Calculated properties

r²SCAN ΔSCF on HSE06 geometries run on Al2O3/GaN(0001), Ga atom (bonded to 4 N at 1.85 to 1.98 Å; 3.1 Å from the defect's centre; 4.2 Å into the GaN from the interface at the N face (000-1) of GaN) at a Ga vacancy (charge -2; spin moment 1 μB; 4.2 Å into the GaN from the interface at the N face (000-1) of GaN) in a stack (remark: atoms' shifts narrowly missed their lab check; one small model of the interface; the glass has partly ordered; the mean of any spin-split line) finished: Ga 2p binding energy shift with respect to the same atom without the defect = -1.09 eV
HSE06 ΔSCF on r²SCAN geometries run on amorphous form of Ga2O3, Ga atom (with a share of the trapped electrons; neighbours O at 1.90, 1.92 and 1.93 Å; nearest metal Ga at 2.42 Å; 1.56 Å from the defect) at an O vacancy with one H 2.1 Å away (charge -1; as H on metal; the missing O was bonded to 3 Ga; the metals nearest to the vacant site are Ga at 1.4 Å, Ga at 1.6 Å, Ga at 2.2 Å, Ga at 3.2 Å and Ga at 3.6 Å) (remark: not checked against measurements; a learned potential made the glass; metals trap two of the electrons; without the cell's charged background, about 0.2 eV higher per unit of positive charge) finished: Ga 2p binding energy relative to the average for gallium in the defect-free film = -0.54 eV